TM predicts that monoclinic Ga2Al6P6BiSb in Cm, #8 (at 1.5 GPa) has a computed band gap of 0.00 eV. v2-sregTM predicts that In4NAs3 in P3m1 (+1% uniaxial strain along [0001]) has a computed band gap of 0.00 eV. GW (G₀W₀@r2SCAN) gives orthorhombic LiHS in Pmc21, #26 a computed band gap of 6.13 eV. OFR2 predicts that CrCo2Ge in P4/mmm (-1.6% biaxial strain in the (110) plane) has a computed band gap of 0.00 eV. BEEF-vdW predicts that triclinic TiTaNbHfC4 in P-1, #2 (-2.4% biaxial strain in the (100) plane, other dimensions held) has a computed band gap of 0.00 eV. WC gives tetragonal TcRb3O4 in I-42m, #121 (-2% uniaxial strain along [100]) a computed band gap of 0.67 eV. rev-vdW-DF2 gives rhombohedral ZnTa2C in R-3m, #166 a computed band gap of 0.00 eV. HISS predicts that orthorhombic CF3I in Cmce, #64 (at 1 GPa) has a computed band gap of 4.97 eV. GW (G₀W₀@HSE06) gives trirutile-type TiLi2F6 a computed band gap of 9.66 eV. TM gives monoclinic In2Ni3Te2 in C2/m, #12 (+1.5% biaxial strain in the (100) plane, other dimensions held) a computed band gap of 0.00 eV. mTASK predicts that orthorhombic-II HfO2 (-3% biaxial strain in the (001) plane) has a computed band gap of 4.70 eV. When unstrained HfO2 (phase not stated) is measured, the band gap is 5.5 eV (bulk). HSE06 predicts that monoclinic ZnAsP in C2, #5 has a computed band gap of 0.00 eV. PBEsol predicts that rhombohedral Al2In3N2Sb3 in R3m, #160 has a computed band gap of 0.00 eV. HSEsol predicts that monoclinic Ga2Cr2SeS5 in Cm, #8 (spins alternating (001) planes) has a computed band gap of 2.02 eV. HSE06 predicts that hexagonal InY2C in P63/mmc, #194 has a computed band gap of 0.00 eV. PBEsol gives tetragonal WZnO4 in I41/a, #88 a computed band gap of 1.79 eV.